Simulation summary

Task: estimate the DFT (r2SCAN) result for the (10-10) surface of Y3Rh2PdIn3 in P-62m (6.5 Å film).
Answer: density of states within about 0.2 eV of the Fermi level 0.661 states/eV per atom

Task: estimate the r2SCAN+rVV10 result for a neutral vacant H site in Rb2MgFeH6 in P-3m1 (60-atom simulation cell, with respect to the elemental phases) (remark: doubtful: it includes the strain energy of another functional's geometry).
Answer: defect formation energy 1.62 eV

Q: What does r2SCAN+SOC give for a neutral H interstitial defect in La5CSe4 in I4 (calculated in a cell of 40 atoms)?
A: The density of states within about 0.4 eV of the Fermi level is 0.462 states/eV per atom.

Task: estimate the DFT-PBEsol result for a neutral vacant Sn site in Ca2SnS4 in Pbam (28-atom simulation cell, with respect to the elemental phases) (remark: doubtful).
Answer: defect formation energy 6.24 eV

Q: What does DFT-PBEsol give for Mn substituting for Ge (6-fold site) in Ge3N4 in I41/amd (1 in 12)?
A: The net spin moment of the cell is 3 μB and the largest spin moment on one atom is 2.485 μB.

Q: What does DFT (r2SCAN) give for Sc3Au3Zn2Sn in Amm2?
A: The density of states within about 0.4 eV of the Fermi level is 0.428 states/eV per atom.

Task: estimate the PET-OMat-S (machine-learned potential) result for the (10-10) surface plane of NbWMn4 in P-3m1 (slab thickness = 8.1 Å).
Answer: surface energy 2.94 J/m2

Task: estimate the DFT-PBEsol result for Mg5AuZn2 in I4/mcm.
Answer: density of states within about 0.4 eV of the Fermi level 0.306 states/eV per atom, shear modulus (Hill average) 29.78 GPa, Young's modulus (Hill average) 75.87 GPa, elastic constant C11 101.3 GPa, elastic constant C12 33.59 GPa and elastic constant C13 43.22 GPa

Task: estimate the SG4 result for the (11-20) surface plane of NiBiTe in P3m1 (slab thickness = 8.0 Å) (remark: doubtful: it includes the strain energy of another functional's geometry).
Answer: surface energy 0.76 J/m2

Q: What does rev-vdW-DF2 give for the (110) surface plane of tetragonal yttrium disilicide (slab thickness = 11.1 Å)?
A: The density of states within about 0.2 eV of the Fermi level is 0.480 states/eV per atom.

Task: estimate the rVV10 result for a sheet of HfNAt in Pmmn (1 ML).
Answer: theoretical smallest direct gap 1.276 eV

Task: estimate the DFT (LDA) result for an Au dopant on a Co site in cobalt monotelluride (CoTe) in P4/nmm (1/16 substitution) (remark: doubtful: it includes the strain energy of another functional's geometry).
Answer: substitution energy 0.88 eV

Q: What does HSE12s give for the (001) surface of Ba5P4 in Cmce (4.2 Å film)?
A: The ionization energy is 1.97 eV.

Task: estimate the PBEsol+D3 result for CsRbInBr5 in Pmmm.
Answer: shear modulus (Hill average) 6.29 GPa, Young's modulus (Hill average) 16.77 GPa, highest zone-centre vibration of the computed cell 201.1 cm⁻¹, Poisson's ratio (Hill average) 0.334, longitudinal speed of sound in a polycrystal 2.507 km/s and transverse speed of sound in a polycrystal 1.250 km/s

Task: estimate the DFT (r2SCAN) result for the (100) surface of TaCo3 in I4/mmm (7.2 Å film).
Answer: density of states within about 0.2 eV of the Fermi level 0.766 states/eV per atom, spin polarisation near the Fermi level -37.00 % and largest spin moment on one atom 1.948 μB

Q: What does revTPSS give for a neutral Cu interstitial defect in Ga2Al4P3Sb3 in Pm (48-atom simulation cell, with respect to the elemental phases) (remark: doubtful: it includes the strain energy of another functional's geometry)?
A: The defect formation energy is 1.39 eV.